Simulation summary

## rhombohedral CdPb3S3Se in R3m
DFT (r2SCAN) results
frequency of the lowest Γ-point optical mode (negative values denote imaginary frequencies): 37.42 cm-1

## CaZn2GeSi in I-4m2
DFT (LDA) results
frequency of the lowest Γ-point optical mode (negative values denote imaginary frequencies): -44.26 cm-1

## blue gold (AuIn2), uniaxial ε_[111] = +1.6%, ε_⊥ = 0
DFT (PBEsol) results
frequency of the lowest Γ-point optical mode (negative values denote imaginary frequencies): 111.8 cm-1

## monoclinic In4Al2NSbAs4 in Pm, +1% strain applied along the [100] axis
PET-MAD-S 1.6 (machine-learned potential) results
frequency of the lowest Γ-point optical mode (negative values denote imaginary frequencies): 33.31 cm-1

## monoclinic MgV2O6 in C2/m, -0.8% (010) biaxial strain
DFT (r2SCAN) results
frequency of the lowest Γ-point optical mode (negative values denote imaginary frequencies): 110.4 cm-1

## CsCl-type LiPd, ε_biax = +3% in the (111) plane, all other strains zero
DFT (LDA) results
frequency of the lowest Γ-point optical mode (negative values denote imaginary frequencies): 361.7 cm-1

## rhombohedral ordered ZnGa1.5Al0.5O4 in R-3m, -1.5% (0001) biaxial strain
DFT (r2SCAN) results
frequency of the lowest Γ-point optical mode (negative values denote imaginary frequencies): 128.8 cm-1
orientationally averaged electronic relative permittivity ε_r,∞: 3.651
directionally averaged long-wavelength refractive index: 1.911
birefringence Δn (n_e − n_o): -0.004

## TiAgCu4 in F-43m, +3% shear strain between [001] and [110]
PET-OMat-S (machine-learned potential) results
frequency of the lowest Γ-point optical mode (negative values denote imaginary frequencies): 85.75 cm-1

## cubic NaAg3ZrSe4 in P-43m, +2% (111) biaxial strain
DFT (PBEsol) results
frequency of the lowest Γ-point optical mode (negative values denote imaginary frequencies): 39.64 cm-1
orientationally averaged electronic relative permittivity ε_r,∞: 5.968
directionally averaged long-wavelength refractive index: 2.443

## tetragonal YHfCu2 in P4/mmm
SevenNet-0 (machine-learned potential) results
frequency of the lowest Γ-point optical mode (negative values denote imaginary frequencies): 73.92 cm-1

## cubic PbSe2 in Pa-3, +2.4% (111) biaxial strain
GFN1-xTB (tight binding) results
frequency of the lowest Γ-point optical mode (negative values denote imaginary frequencies): 34.01 cm-1

## Mo3WN2 in Pmm2, +2% uniaxial strain along [001]
hybrid DFT (HSE06) results
frequency of the lowest Γ-point optical mode (negative values denote imaginary frequencies): 131.5 cm-1

## tetragonal YSc2InN in P4/mmm
PET-MAD-S 1.6 (machine-learned potential) results
frequency of the lowest Γ-point optical mode (negative values denote imaginary frequencies): 116.1 cm-1

## NaAl2S3I in Cm
PET-MAD-S 1.6 (machine-learned potential) results
frequency of the lowest Γ-point optical mode (negative values denote imaginary frequencies): 38.84 cm-1

## tetragonal BaZnCd3 in I4mm, lattice parameters set to BaZnIn3 values
HISS results
frequency of the lowest Γ-point optical mode (negative values denote imaginary frequencies): 55.81 cm-1

## trigonal Al3PAs2 in P3m1, lattice parameters set to Al3PSb2 values
SevenNet-l3i5 (machine-learned potential) results
frequency of the lowest Γ-point optical mode (negative values denote imaginary frequencies): 47.49 cm-1